Computed values

Calculations on Ba2SrWO6 [C2/m] with HSE (remark: doubtful: it includes the strain energy of another functional's geometry) yield a formation energy referenced to the C2/m phases of Ba3WO6 and Sr3WO6 of -58.83 meV per atom. With GGA-PBEsol, we obtain for Al5P2AsN2 [I-4m2] (at 6 GPa) (remark: doubtful: two programs disagree under PBEsol) a birefringence Δn (n_e − n_o) of 0.066. With GGA-PBEsol, we obtain for RbMgAgTe2 [I-4m2] a heat of formation of -0.75 eV atom⁻¹. Calculations on 2H-CuAlO2 [P6_3/mmc] (-0.8% isotropic strain within the (10-10) plane) with GGA-PBEsol yield a softest optical mode frequency at q = 0 (negative if unstable) of 69.85 cm⁻¹. With PET-OMat-S (machine-learned potential), we obtain for Ti2Hf3CN4 [P-6m2] a softest optical mode frequency at q = 0 (negative if unstable) of 49.70 cm⁻¹. With HSE, we obtain for SrPdH4 [Immm] a calculated direct gap E_g,dir of 3.292 eV, a directionally averaged hole effective mass (harmonic mean) of 0.613 m_0, an arithmetic mean of the Voigt and Reuss shear moduli of 16.14 GPa, a Young's modulus E in the Hill approximation of 42.29 GPa, a ν (Hill average) of 0.310 and a longitudinal sound velocity v_l (polycrystalline) of 3.650 km/s. With r2SCAN+D3(BJ), we obtain for TiPt2Se4Te2 [P-3m1] a magnetization M of 0.03 μB/atom. Calculations on AgAl3As2Se2 [P-4m2] with PET-OMAD-S (machine-learned potential) yield a B_0 of 64 GPa.